Mn5Si3-type Zr5Si3 [P63/mcm], Nb substituting for Zr (8-fold site), 1 in 20
functional: r2SCAN
substitutional energy: 0.11 eV

ZrTiPd [P4/nmm, #129]
functional: EAM (force field)
remark: doubtful: it relaxed to a cell whose proportions differ from the given one's by over 8%; without LO-TO splitting
highest-frequency Γ mode without LO–TO splitting: 237 cm-1

Cd2Sn2PSb3 [C2, #5], Vac(P)[0], 32-atom cell, from the pure elements
functional: MACE-MPA-0 (machine-learned potential)
formation enthalpy: 0.82 eV

KMnCl3 [P4/mbm], (100) surface, 10.3 Å film
functional: BLYP
remark: not the ground state
highest spin magnetic moment among all atomic sites: 4.629 μ_B

Ta2Mo3 [R-3m, #166], (0001) surface, 13.9 Å film
functional: HSE12s
mean density of states in a window of roughly ±0.2 eV centred on E_F: 0.585 states/eV per atom

Ca4Tl4S4BrCl3 [R3m, #160]
functional: vdW-DF-C09
conduction-band effective mass: 1.44 m0

Al5P3As2 [C2], (100) surface, 13.2 Å film
functional: HISS
theoretical lowest direct bandgap: 1.501 eV

L12 CrCo3
functional: r2SCAN
remark: doubtful: the cells may be in different spin or electronic states, so their differences needn't come from the stated change
compression modulus: 83 GPa